DFT results

PET-OMat-S (machine-learned potential) predicts that CaHfN2 [R-3m, No. 166] (ordered R-3m structure) has a volume of 13 Å³/atom.
HSE predicts that NaGaTe2 [P-4m2, No. 115] has an onset of strong absorption (10 per μm) of 3.018 eV, a reflectance at 589 nm of 20.64 %, a refractive index at 589 nm of 2.650, an extinction coefficient at 589 nm of 0.182, a refractive index at 193 nm of 2.090 and an extinction coefficient at 193 nm of 1.910.
r²SCAN gives Fe3B [Pnma, No. 62] (+0.5% uniaxial strain parallel to [001]) a calculated band gap of 0.0 eV.
r²SCAN predicts that NbRu4Al3 [Cmmm] (+0.8% biaxial strain in the (100) plane) has a volume of 14 Å³/atom.